{"formula": "Ca8PtGe15O40", "sg": "P2", "xc": "r²SCANh", "formation energy from the elements [eV/atom]": -2.24}
{"formula": "LiAlSiTe4", "sg": "I-4", "xc": "hybrid DFT (HSE06)", "computed electronic band gap [eV]": 1.97}
{"formula": "Sc2PdSb2", "sg": "R3m", "case": "compare: mixture", "xc": "BEEF-vdW", "E_f (BEEF-vdW) [eV/atom]": -0.885, "BEEF-vdW ensemble standard deviation of the formation energy [eV/atom]": 0.176, "ensemble uncertainty of the reaction energy for formation from the competing phases [meV per atom]": 9, "share of ensemble functionals that energetically favor it over the mixture of competing phases [%]": 0.00}
{"formula": "Mn2Pt6B", "sg": "No. 225", "case": "neutral missing Mn atom (v(Mn)), under manganese-rich conditions", "xc": "DFT (r2SCAN)", "formation energy E_f [eV]": 2.70}
{"formula": "Cd31NbTe24Se8", "sg": "No. 35", "xc": "r²SCAN+rVV10", "crystal density [g cm⁻³]": 5.73, "energy above the convex hull of competing phases [meV per atom]": 47, "crystal binding energy relative to isolated atoms [eV/atom]": 2.56, "DOS(EF) [per eV per atom]": 0.03}
{"formula": "Ag2CdGeSeS3", "sg": "No. 7", "xc": "DFT (r2SCAN)", "formation energy from the elements [eV/atom]": -0.42}
{"formula": "Zr14NbAg2Hg2Sn", "sg": "P42/m", "case": "(121) surface", "xc": "r²SCAN+rVV10", "surface energy [J m⁻²]": 2.14}
{"formula": "ZnCl2", "sg": "No. 136", "xc": "r²SCAN+rVV10", "conduction-band effective mass [mₑ]": 0.38}